Computed values

HSE06 run on substitutional nitrogen impurity (N_O) in low-density (5.24 g cm⁻³) amorphous InGaZnO4, at an O site originally bonded to Zn at 2.02 Å, Zn at 2.04 Å, In at 2.22 Å, In at 2.23 Å (remark: a learned potential made the glass; not checked against measurements, and a related check on crystals missed; a single hole may be bound too weakly; one site in one model; includes a lasting rearrangement of the glass) finished: (+1/0) charge transition level below the CBM = 0.90 eV, (+1/0) charge transition level above the VBM = 1.77 eV
HSE06 run on substitutional nitrogen impurity (N_O) in an amorphous oxide of In and Zn in the atomic ratio 1:3, at an O site originally bonded to Zn at 1.92 Å, Zn at 2.15 Å, In at 2.17 Å, In at 2.43 Å (remark: a learned potential made the glass; not checked against measurements, and a related check on crystals missed; a single hole may be bound too weakly; one site in one model; includes a lasting rearrangement of the glass) finished: (+1/0) charge transition level below the CBM = 0.55 eV, (0/-1) charge transition level below the CBM = 0.97 eV, (+1/0) charge transition level above the VBM = 1.52 eV, (0/-1) charge transition level above the VBM = 1.11 eV
DD-PBE0 run on F on O's site in amorphous In-Ga-Zn oxide (In:Ga:Zn = 3:1:2), at an O site originally bonded to Ga at 1.95 Å, In at 2.08 Å, In at 2.19 Å, In at 2.27 Å (remark: a learned potential made the glass; not checked against measurements; one site in one model) finished: (+1/-1) charge transition level below the CBM = 0.11 eV
HSE06 (relaxed in HSE06) run on an O vacancy in amorphous In-Ga-Zn oxide (In:Ga:Zn = 1:4:1), 174-atom sample no. 3 (remark: a learned potential made the glass; not checked against measurements; the RPA puts such levels lower in energy) finished: (+2/0) charge transition level below the conduction band minimum, between the most stable site of each charge state = 0.18 eV
HSE06 (relaxed in HSE06) run on interstitial H in amorphous In-Ga-Zn oxide (In:Ga:Zn = 3:1:1), mean over sites (remark: a learned potential made the glass; not checked against measurements; the RPA puts such levels lower in energy) finished: thermodynamic transition level (+1/-1) below EC (only the hydride considered at q = -1) = -1.11 eV
HISS run on interstitial O in amorphous In-Ga oxide (In:Ga = 3:1), at a site where it rests at charge 0 as a peroxide ion, with O bonded to Ga at 1.95 Å, In at 2.22 Å, and O bonded to Ga at 1.93 Å, In at 2.33 Å (remark: a learned potential made the glass; not checked against measurements, and a related check on crystals missed; one site in one model) finished: (0/-2) charge transition level below the CBM = 0.82 eV, (0/-2) charge transition level above the VBM = 2.38 eV
r2SCAN run on interstitial molecular O2 in amorphous indium zinc oxide (In:Zn = 1:2), at a site beside a void where it rests at charge 0 as a triplet O2 molecule, with O bonded to no metal, and O bonded to Zn at 2.34 Å, Zn at 2.44 Å (remark: a learned potential made the glass; not checked against measurements, and a related check on crystals missed; one site in one model; includes a lasting rearrangement of the glass; in a larger cell the conduction band may take its electrons) finished: (0/-2) charge transition level below the CBM = 0.16 eV
HISS run on interstitial O2 molecule in amorphous In-Ga-Zn oxide (In:Ga:Zn = 4:2:3), at a site beside a void where it rests at charge -1 as a superoxide ion, with O bonded to Zn at 2.10 Å, Zn at 2.17 Å, and O bonded to Zn at 2.05 Å, Zn at 2.48 Å (remark: a learned potential made the glass; not checked against measurements, and a related check on crystals missed; one site in one model; includes a lasting rearrangement of the glass) finished: (-1/-2) charge transition level below the CBM = 0.64 eV